According to DFT (r2SCAN), neutral V_C in ZnHf2C (P21/m) (32-atom host supercell, chemical potentials taken from the elemental phases) has an E_f of 3.00 eV.
According to DFT-PBEsol, neutral V_Pb (site 4 of 4) in Sn3Pb4S6Se (Cm) (42-atom host supercell, chemical potentials taken from the elemental phases) (remark: doubtful) has an E_f of 1.07 eV.
According to r2SCAN+SOC, neutral In_Ir in In3RhIr2Mg3 (P-62m) (27-atom host supercell, chemical potentials taken from the elemental phases) (remark: doubtful: it includes the strain energy of another functional's geometry) has an E_f of 0.59 eV.
At the MS1 level, neutral V_Ga (site 4 of 6) in Al2Ga6N5P3 (Pm) (32-atom host supercell, chemical potentials taken from the elemental phases) (remark: doubtful: it includes the strain energy of another functional's geometry) shows an E_f of 2.92 eV.
At the hybrid DFT (HSE06) level, neutral V_Ni in Cu5Ag2Ni (Pmmm) (32-atom host supercell, chemical potentials taken from the elemental phases) (remark: doubtful: it includes the strain energy of another functional's geometry) shows an E_f of 0.90 eV.
According to optPBE-vdW, neutral V_O (site 1 of 3) in FeNa4O3 (Cc) (32-atom host supercell, chemical potentials taken from the elemental phases) (remark: doubtful: it includes the strain energy of another functional's geometry) has an E_f of 4.94 eV.
At the DFT-PBEsol level, neutral Ta_Mo (site 5 of 5) in Mo5WTa (I4mm) (35-atom host supercell, chemical potentials taken from the elemental phases) shows an E_f of -0.04 eV.
At the DFT-PBEsol level, neutral V_O in CoLaPoO6 (P312) (27-atom host supercell, chemical potentials taken from the elemental phases) shows an E_f of 1.94 eV.
According to hybrid DFT (HSE06), a neutral Y-on-Pd antisite in YPdGa2 (Cmcm) (32-atom cell, from the pure elements) (remark: doubtful: it includes the strain energy of another functional's geometry) has an E_f of 3.38 eV.
At the hybrid DFT (HSE06) level, neutral V_S (site 4 of 4) in Zn3HgS4 (Pm) (32-atom host supercell, chemical potentials taken from the elemental phases) shows an E_f of 1.53 eV.
At the vdW-DF3-opt2 level, neutral Mg_Y in CuAgIrY3Mg3 (P3) (27-atom host supercell, chemical potentials taken from the elemental phases) (remark: doubtful: it includes the strain energy of another functional's geometry) shows an E_f of 0.84 eV.
According to hybrid DFT (HSE06), a neutral Al vacancy in SrMgIn2Al (I-4m2) (25-atom cell, from the pure elements) (remark: doubtful: it includes the strain energy of another functional's geometry) has an E_f of 1.51 eV.